Simulation summary

We ran r2SCAN meta-GGA on Al3Sc (Pm-3m) (L12 structure, under a constant hydrostatic pressure of 8 GPa, in tension along [111], other stresses relaxed, stress and strain counted from the hydrostatic state) and found that its minimum Al–Al distance at maximum stress among atoms that are neighbors in the unstrained crystal is 2.76 Å, its maximum Al-Al distance at maximum stress among pairs that are neighbors at zero strain is 3.34 Å, its smallest aluminum–scandium separation at maximum stress between atoms that were neighbours at zero strain is 2.76 Å and its longest Al-Sc distance at maximum stress among pairs that are neighbours in the undeformed lattice is 3.34 Å.